formula, space group, case, functional, result
Sr₂Ca₂Mg₂P₂BiSb, Cm, -, rMS-RPBEl, formation energy -0.97 eV per atom
Ca2RhCuGa, Imm2, at 1 GPa, DFT-HSE06, volume 20.7 Å³ per atom
Zr4Mo, C2/m, -, DFT-PBEsol, "density of states within about 0.2 eV of the Fermi level 1.157 states/eV per atom; shear modulus (Hill average) 28.43 GPa; Young's modulus (Hill average) 78.49 GPa; Drude plasma energy (mean over directions) 4.281 eV; resistivity times mean free path, ρλ (mean over directions) 10.34 10⁻¹⁶ Ω m²; Poisson's ratio (Hill average) 0.380"
ZnCu5, P4/mmm, -, DFT-r2SCAN, resistivity from phonons at 300 K (in the basal plane) 2.680 μΩ cm; resistivity from phonons at 300 K (along c) 2.704 μΩ cm; electron-phonon coupling constant λ 0.166; electrons' mean free path at 300 K 29.85 nm
Au₂TeS, Cmc2₁, -, vdW-DF3-opt1, density of states within about 0.4 eV of the Fermi level 0.228 states/eV per atom
PbSiS₄, I4̄, -, DFT-r2SCAN, hole mass (harmonic mean over directions) 0.760 m_e
Hg₄SSe₂Te, P4̄m2, -, DFT-PBEsol, elastic constant C44 20.53 GPa; Poisson's ratio (Hill average) 0.372; longitudinal speed of sound in a polycrystal 2.957 km/s; transverse speed of sound in a polycrystal 1.334 km/s; elastic Debye temperature 145.3 K
lanthanum gold nitride LaAuN, P4/nmm, -, optPBE-vdW, formation energy -1.02 eV per atom